DFT results

## alpha-quartz SiO2 in P3221, As on Si's site next to As on Si's site, charge +1, spin 1/2, about C1 symmetry, nucleus: As with 4 O at 1.68 Å, part of the defect, 3.15 Å from the atom with the most spin
DFT-HSE06 results
remark: this charge is never the stable one
quadrupole coupling eQVzz/h of ⁷⁵As: -33.9 MHz
field-gradient asymmetry η: 0.24
net spin on the atom (in its Voronoi cell): 0.002 electrons
net s spin on the atom (in its PAW sphere): -0.001 electrons
net p spin on the atom (in its PAW sphere): -0.002 electrons
net d spin on the atom (in its PAW sphere): 0.002 electrons

## ZB GaAs, substitutional phosphorus impurity at the gallium site (PGa), charge +1, spin 1/2, about C3v symmetry, nucleus: As with 4 Ga at 2.45 Å, 7.99 Å from the atom with the most spin, mean of 6 alike
r²SCAN on HSE06 geometries results
remark: rough, as it's sensitive to the k-mesh
quadrupole coupling eQVzz/h of ⁷⁵As: 5.53 MHz

## 4H-SiC in P63mc, As on Si's site next to interstitial H, 4H polytype, charge +1, spin 1/2, on the quasi-cubic site of Si, about Cs symmetry, nucleus: As with 3 C at 1.92 Å, part of the defect and with the most spin
PBEsol on HSE06 geometries results
remark: this charge is never the stable one
quadrupole coupling eQVzz/h of ⁷⁵As: 7.22 MHz
net spin on the atom (in its Voronoi cell): 0.318 electrons

## Si-I, zinc-arsenic pair (ZnSi–AsSi), charge 0, spin 1/2, about Cs symmetry, nucleus: As with 3 Si at 2.39 Å and 1 Zn at 2.45 Å, part of the defect, 3.93 Å from the atom with the most spin
DFT-HSE06 results
quadrupole coupling eQVzz/h of ⁷⁵As: -106 MHz
field-gradient asymmetry η: 0.03
net spin on the atom (in its Voronoi cell): 0.004 electrons
net s spin on the atom (in its PAW sphere): -0.001 electrons
net p spin on the atom (in its PAW sphere): 0.001 electrons
net d spin on the atom (in its PAW sphere): 0.001 electrons

## wurtzite AlN in P6_3mc, no. 186, substitutional arsenic impurity at the aluminum site (AsAl), charge -3, spin 1/2, about C1 symmetry, nucleus: As with 1 N at 2.01 Å and 2 Al at 2.52 to 2.58 Å, part of the defect and with the most spin
DD-PBE0 on HSE06 geometries results
remark: this charge is never the stable one
quadrupole coupling eQVzz/h of ⁷⁵As: -330 MHz
net spin on the atom (in its Voronoi cell): 0.457 electrons